Computed values

formula, symmetry, method, remark, energy of mixing from Mg2STe and Zn2STe in the P3m1 structure [meV/atom]
Zn5MgS3Te3, P31m, r2SCAN+rVV10+SOC, doubtful: it includes the strain energy of another functional's geometry, 37.78